Calculated properties

Formula  Symmetry  Case  Theory  Remark  Result
YAG (yttrium aluminum garnet)  #230  As_{O} center  r2SCAN with HSE06 band edges  an unsure finite-size correction; a charge may not be stable; the host's gap may be too narrow; this method missed its lab check  transition level ε(4+/5+) measured from the VBM 2.13 eV; transition level ε(4+/5+) measured down from the CBM 4.13 eV; transition level ε(3+/4+) measured from the VBM 2.34 eV; transition level ε(3+/4+) measured down from the CBM 3.92 eV
amorphous Si3N4 with 4.3 NH2 and 4.3 NH per nm²  -  reaction N-H* + TiCl4 → N-TiCl3* + HCl at a full inhibitor layer of acetylacetone (enol) (bound by Hacac + NH2* → C5H7O2* + NH3; 3.4 per nm²), less one molecule per cell,, 1.16 nm² cell, gas at 10 Pa  transition-state theory on rev-vdW-DF2//r2SCAN+rVV10  not checked against measurements; its edge-sharing tetrahedra may be unusually reactive; one patch of a glass that a learned potential made; the slab has a lower form; with estimated vibrations  Arrhenius activation energy referenced to the adsorbed state at 250 °C 2.12 eV; log k (base 10, k in s⁻¹) for the surface reaction from the adsorbed state at 250 °C -7.3; log10 kr (reverse reaction, kr in s⁻¹) at 250 °C 11.4; decadic logarithm of the reaction probability per incident molecule at 250 °C -16.8